{"formula": "Ba3SrSi2", "sg": "Pmc2_1", "xc": "r²SCAN", "ratio of bulk to shear moduli (K/G)": 1.93, "longitudinal sound velocity [km/s]": 3.13, "shear sound velocity [km/s]": 1.74, "Debye-averaged speed of sound [km/s]": 1.93, "TD [K]": 172, "minimum lattice thermal conductivity κ_min [W/m-K]": 0.33}
{"formula": "ScSeBr", "sg": "Pmmn", "xc": "r2SCAN+rVV10", "ratio of bulk to shear moduli (K/G)": 1.38, "longitudinal sound velocity [km/s]": 3.65, "shear sound velocity [km/s]": 2.21, "Debye-averaged speed of sound [km/s]": 2.45, "TD [K]": 244, "minimum lattice thermal conductivity κ_min [W/m-K]": 0.50}
{"formula": "Pt2SnSb", "sg": "Pmma", "xc": "r²SCAN", "remark": "metallic, and in good metals electrons carry most of the heat", "ratio of bulk to shear moduli (K/G)": 3.34, "longitudinal sound velocity [km/s]": 3.93, "shear sound velocity [km/s]": 1.82, "Debye-averaged speed of sound [km/s]": 2.05, "TD [K]": 223, "minimum lattice thermal conductivity κ_min [W/m-K]": 0.56}
{"formula": "Sr2TaMoO6", "sg": "P21/c", "xc": "r2SCAN+U", "ratio of bulk to shear moduli (K/G)": 2.05, "longitudinal sound velocity [km/s]": 6.39, "shear sound velocity [km/s]": 3.47, "Debye-averaged speed of sound [km/s]": 3.87, "TD [K]": 489, "minimum lattice thermal conductivity κ_min [W/m-K]": 1.3}
{"formula": "AgGa3As2Se2", "sg": "P-4m2", "xc": "r²SCAN", "ratio of bulk to shear moduli (K/G)": 2.25, "longitudinal sound velocity [km/s]": 4.32, "shear sound velocity [km/s]": 2.28, "Debye-averaged speed of sound [km/s]": 2.55, "TD [K]": 264, "minimum lattice thermal conductivity κ_min [W/m-K]": 0.60}
{"formula": "Ir4PtAl5", "sg": "P4/mmm", "xc": "r²SCAN", "remark": "metallic, and in good metals electrons carry most of the heat", "ratio of bulk to shear moduli (K/G)": 2.22, "longitudinal sound velocity [km/s]": 5.35, "shear sound velocity [km/s]": 2.84, "Debye-averaged speed of sound [km/s]": 3.17, "TD [K]": 395, "minimum lattice thermal conductivity κ_min [W/m-K]": 1.1}
{"formula": "SrMg4Ag2", "sg": "P42/mnm", "xc": "r²SCAN", "remark": "metallic, and in good metals electrons carry most of the heat", "ratio of bulk to shear moduli (K/G)": 2.16, "longitudinal sound velocity [km/s]": 4.21, "shear sound velocity [km/s]": 2.25, "Debye-averaged speed of sound [km/s]": 2.51, "TD [K]": 260, "minimum lattice thermal conductivity κ_min [W/m-K]": 0.59}
{"formula": "AgAu2Zn2", "sg": "C2/m", "xc": "r²SCAN", "remark": "metallic, and in good metals electrons carry most of the heat", "ratio of bulk to shear moduli (K/G)": 4.25, "longitudinal sound velocity [km/s]": 3.52, "shear sound velocity [km/s]": 1.49, "Debye-averaged speed of sound [km/s]": 1.68, "TD [K]": 199, "minimum lattice thermal conductivity κ_min [W/m-K]": 0.57}